First-principles data

At the PBEsol level, HfSnO4 (space group Cmmm, orthorhombic) (+1.2% [001] uniaxial strain) (remark: without LO-TO splitting) shows a top optical phonon of 758 cm⁻¹.

According to Stillinger-Weber (force field), HgZnTe2 (space group P3m1, trigonal) (remark: without LO-TO splitting) has a top optical phonon of 266 cm⁻¹.